Computed values

compound	case	theory	remark	result
rutile SnO2	carbon-on-oxygen substitution, charge +4, atom: C with 3 O at 1.43 to 1.45 Å and 1 Sn at 2.35 Å, part of the defect	r2SCAN ΔSCF	such values missed their lab check; metastable, as the same atoms form a lower defect; a lower, rearranged state exists	core-level C 1s binding-energy shift (relative to C on O's site at charge +2) 1.29 eV; initial-state part of the C 1s shift (relative to C on O's site at charge +2) 1.58 eV; final-state (screening) part of the C 1s shift (relative to C on O's site at charge +2) -0.29 eV
one Cu atom on substrate-free monolayer 1H-MoSe2 with a Mo-centred vacancy complex that includes all six Se neighbours, three from each face	-	r2SCAN+rVV10	this method missed its lab check; the empty opening is metastable	binding energy (at its deepest site, against the free atom, positive if bound) 4.45 eV; energy relative to bulk Cu (at its deepest site) -0.31 eV; energy relative to an adatom on the pristine sheet (at its deepest site) -2.83 eV
amorphous phase of In-Ga-Zn-O with 1:1:4 cation stoichiometry	Zn atom (bonded to 4 O; 3.86 Å from the defect) at an O vacancy holding one H (charge -1; as H on metal; the missing O was bonded to 1 In and 3 Zn; nearest metals Ga at 1.5 Å, In at 1.8 Å, Zn at 2.5 Å, Zn at 2.6 Å and Zn at 3.3 Å)	LAK on r2SCAN geometries	such values missed their lab check; a learned potential made the glass; metals trap two of the electrons, and in HSE06 such forms are almost never as stable as charge +1; the sign means little, as η is near 1	quadrupole coupling C_Q of ⁶⁷Zn 21.9 MHz
HexSH adsorbed on amorphous SiO2 with 4.1 OH per nm²	coverage 0.69 per nm², intact	rev-vdW-DF2//r2SCAN+rVV10	the same calculation in r2SCAN+rVV10 missed its lab check; one small patch, and a learned potential made the glass; the surface is metastable, as it has a lower form	adsorption energy (negative if bound) -0.99 eV